| compound | symmetry | system | functional | result |
|---|---|---|---|---|
| ordered Sn0.5Ge0.5 | Cm | using the AlGe cell parameters | HISS | electronic density of states near the Fermi level (within about 0.2 eV) 0.374 states/eV per atom; Fermi velocity averaged over the Fermi surface 12.39 10⁵ m/s |
| Hf2AuC | R3m | - | PBEsol | electronic density of states near the Fermi level (within about 0.2 eV) 0.881 states/eV per atom; Fermi velocity averaged over the Fermi surface 2.949 10⁵ m/s; polarization-averaged intraband plasma energy 4.574 eV; intraband plasma frequency ωp (E ∥ ab) 5.204 eV; bare c-axis plasma frequency ωp,c 2.935 eV; orientation-averaged ρλ product 9.361 10⁻¹⁶ Ω m² |
| BaCu2BP | I4mm | on the lattice of BaIr2BP | LDA | electronic density of states near the Fermi level (within about 0.2 eV) 0.441 states/eV per atom |
| MoTi3C3N | Amm2 | - | WC | electronic density of states near the Fermi level (within about 0.2 eV) 0.376 states/eV per atom |
| Pd3TeSe5 | R3 | - | SOGGA | electronic density of states near the Fermi level (within about 0.2 eV) 0.444 states/eV per atom |
| GaZr2C | R-3m | - | r²SCAN | electronic density of states near the Fermi level (within about 0.2 eV) 0.306 states/eV per atom; Fermi velocity averaged over the Fermi surface 5.757 10⁵ m/s; polarization-averaged intraband plasma energy 4.214 eV; intraband plasma frequency ωp (E ∥ ab) 4.780 eV; bare c-axis plasma frequency ωp,c 2.752 eV; orientation-averaged ρλ product 17.36 10⁻¹⁶ Ω m² |
| Cu3Ru5 | P-6m2 | - | PBEsol+SOC | electronic density of states near the Fermi level (within about 0.2 eV) 0.721 states/eV per atom |
| AlNi2Mo | P4/mmm | sheared by +1.5% between the [110] and [001] axes | LDA (VWN)+SOC | electronic density of states near the Fermi level (within about 0.2 eV) 0.773 states/eV per atom; Fermi velocity averaged over the Fermi surface 3.824 10⁵ m/s |
| BaCu2Ni | R3m | on the lattice of BaIr2Ni | HSEsol | electronic density of states near the Fermi level (within about 0.2 eV) 0.407 states/eV per atom; Fermi velocity averaged over the Fermi surface 6.288 10⁵ m/s |
| MnNb2Ta | Immm | - | PBEsol | electronic density of states near the Fermi level (within about 0.2 eV) 0.627 states/eV per atom; Fermi velocity averaged over the Fermi surface 5.177 10⁵ m/s; shear modulus (VRH average) 71.44 GPa; VRH-averaged elastic modulus E 192.8 GPa; Poisson's ratio from the Hill-averaged bulk and shear moduli 0.350; longitudinal sound speed in the polycrystalline material 5.268 km/s |
| PtIrW2 | Cmmm | - | HSE06 | electronic density of states near the Fermi level (within about 0.2 eV) 0.394 states/eV per atom; Fermi velocity averaged over the Fermi surface 6.356 10⁵ m/s |
| InZrSc2 | P4/mmm | biaxially strained by +1% in the (001) plane | HSE06 | electronic density of states near the Fermi level (within about 0.2 eV) 0.701 states/eV per atom; Fermi velocity averaged over the Fermi surface 3.971 10⁵ m/s; elastic strain energy 1.097 meV atom⁻¹; avg. in-plane stress (+ = tension) 0.692 GPa |
| WTaS2Se2 | P3m1 | - | r²SCAN+rVV10 | electronic density of states near the Fermi level (within about 0.2 eV) 0.418 states/eV per atom |
| ZnPd2Pt2 | Immm | - | PBEsol | electronic density of states near the Fermi level (within about 0.2 eV) 1.045 states/eV per atom; shear modulus (VRH average) 61.92 GPa; VRH-averaged elastic modulus E 169.8 GPa; Poisson's ratio from the Hill-averaged bulk and shear moduli 0.371; longitudinal sound speed in the polycrystalline material 4.438 km/s; polycrystalline transverse sound velocity 2.009 km/s |
| MoCoN2 | P6_3/mmc | using the CdMoN2 cell parameters | AM05 | electronic density of states near the Fermi level (within about 0.2 eV) 0.799 states/eV per atom; spin polarization P close to the Fermi level -86.73 %; maximum local spin moment 2.374 μ_B |
| Ni4PdCo | P3m1 | uniaxial strain ε = +2.4% along [11-20] | r²SCAN | electronic density of states near the Fermi level (within about 0.2 eV) 1.154 states/eV per atom; spin polarization P close to the Fermi level -73.25 %; maximum local spin moment 2.027 μ_B; elastic strain energy 4.608 meV atom⁻¹; σ_uniaxial (tensile > 0) 4.935 GPa |
| Au5MgSr | I-4m2 | - | LDA | electronic density of states near the Fermi level (within about 0.2 eV) 0.373 states/eV per atom |
| W3Si4 | I4/mmm | sheared by +2.25% between the [110] and [001] axes | PBEsol | electronic density of states near the Fermi level (within about 0.2 eV) 0.167 states/eV per atom; elastic strain energy 4.808 meV atom⁻¹; shear stress τ 5.016 GPa |
| MoHfSe3Te | P3m1 | - | vdW-DF-cx | electronic density of states near the Fermi level (within about 0.2 eV) 0.364 states/eV per atom |
| Ni2SrSi2N | I4/mmm | uniaxial strain ε = +1% along [100] | r²SCAN-L | electronic density of states near the Fermi level (within about 0.2 eV) 0.343 states/eV per atom; elastic strain energy 0.506 meV atom⁻¹; σ_uniaxial (tensile > 0) 1.310 GPa |
| AgZn2Nb | P4/mmm | using the NbAu2Ag cell parameters | r²SCAN+SOC | electronic density of states near the Fermi level (within about 0.2 eV) 0.421 states/eV per atom; Fermi velocity averaged over the Fermi surface 5.872 10⁵ m/s |
| InLi2 | Cmcm | - | vdW-DF3-opt1 | electronic density of states near the Fermi level (within about 0.2 eV) 0.277 states/eV per atom |
| ZnCu2 | Fd-3m | - | PBEsol | electronic density of states near the Fermi level (within about 0.2 eV) 0.379 states/eV per atom |
| AgCuCa | Imma | - | rev-vdW-DF2 | electronic density of states near the Fermi level (within about 0.2 eV) 0.602 states/eV per atom |
| AlTi | Pm-3m | using the FeAl cell parameters | PBEsol | electronic density of states near the Fermi level (within about 0.2 eV) 0.747 states/eV per atom; Fermi velocity averaged over the Fermi surface 3.617 10⁵ m/s |
| FeNb5 | P4/mmm | biaxially strained by +1.6% in the (001) plane | LDA | electronic density of states near the Fermi level (within about 0.2 eV) 0.958 states/eV per atom; spin polarization P close to the Fermi level 0.83 %; maximum local spin moment 0.676 μ_B; elastic strain energy 7.855 meV atom⁻¹; avg. in-plane stress (+ = tension) 4.803 GPa |
| TiNiAl2 | P4/mmm | - | WC | electronic density of states near the Fermi level (within about 0.2 eV) 0.606 states/eV per atom; Fermi velocity averaged over the Fermi surface 3.883 10⁵ m/s |
| Co2MnMg | P4/mmm | (001)-plane biaxial strain: -2.25%, cell clamped out of plane | PBEsol | electronic density of states near the Fermi level (within about 0.2 eV) 0.697 states/eV per atom; Fermi velocity averaged over the Fermi surface 2.178 10⁵ m/s; spin polarization P close to the Fermi level 72.88 %; maximum local spin moment 1.897 μ_B; elastic strain energy 14.20 meV atom⁻¹; avg. in-plane stress (+ = tension) -8.977 GPa |
| ZrHfN2 | Pmmn | - | optB88-vdW | electronic density of states near the Fermi level (within about 0.2 eV) 0.305 states/eV per atom |
| Ag3AsSe4 | P-43m | -2.4% biaxial strain in the (111) plane | BLYP | electronic density of states near the Fermi level (within about 0.2 eV) 0.726 states/eV per atom; elastic strain energy 5.043 meV atom⁻¹; avg. in-plane stress (+ = tension) -1.141 GPa |
| YBa3 | Cmmm | - | r²SCAN+SOC | electronic density of states near the Fermi level (within about 0.2 eV) 1.234 states/eV per atom; Fermi velocity averaged over the Fermi surface 2.492 10⁵ m/s |
| NbHf2As | P4/mmm | - | rVV10 | electronic density of states near the Fermi level (within about 0.2 eV) 0.631 states/eV per atom; Fermi velocity averaged over the Fermi surface 4.099 10⁵ m/s |